monoclinic (P21/c) ZrO2 with La on 12.5% of the cation sites and compensating vacancies on 3.12% of the O sites, with the dopants clustered on neighbouring sites, stress-free, Zr28La4O62 cell; LDA (remark: not checked against measurements; a more distorted form of the stress-free monoclinic phase is lower); orientationally averaged ε∞: 5.19
interstitial hydrogen in amorphous indium gallium zinc oxide (In:Ga:Zn = 4:1:1), 174-atom sample no. 6; r2SCAN (remark: a learned potential made the glass; not checked against measurements; the RPA puts such levels lower in energy; the trap may ionise in a larger cell); E_CBM − ε(+1/-1), each charge state in its own ground-state site: -0.74 eV